formula; system; theory; remark; result
amorphous InGaZnO4 (a-InGaZnO4); 96 O atoms, defect-free, melt-quenched sample 3; HSE06 on r2SCAN geometries; "such values missed their lab check; a learned potential made the glass"; "mean absolute ¹⁷O quadrupolar coupling constant C_Q over all sites 3.96 MHz; mean abs(C_Q) of ¹⁷O (48 sites, O–metal CN = 3) 5.23 MHz; mean abs(C_Q) of ¹⁷O (48 sites, O–metal CN = 4) 2.68 MHz"
a-In–Ga–Zn–O with cation ratio In:Ga:Zn = 4:2:3; 96 O atoms, defect-free, melt-quenched sample 5; LAK on r2SCAN geometries; "such values missed their lab check; a learned potential made the glass"; "mean absolute ¹⁷O quadrupolar coupling constant C_Q over all sites 3.16 MHz; mean abs(C_Q) of ¹⁷O (42 sites, O–metal CN = 3) 4.26 MHz; mean abs(C_Q) of ¹⁷O (53 sites, O–metal CN = 4) 2.31 MHz"